Computed values

With hybrid DFT (HSE06), we obtain for Hf on Al's site next to La on Al's site in alpha-Al2O3 [R-3c] (charge +2, spin 1/2, about C1 symmetry, nucleus: O with 4 Al at 1.88 to 2.23 Å and 1 O at 2.08 Å, with the most spin) a net p spin on the atom (in its PAW sphere) of 0.448 electrons.